DFT results

AM05 predicts that a C_i× center in TiNbB4 (titanium niobium boride) (No. 191) (vs. pure elements, 24 atoms/cell) (remark: doubtful: it includes the strain energy of another functional's geometry) has a formation enthalpy of 5.69 eV.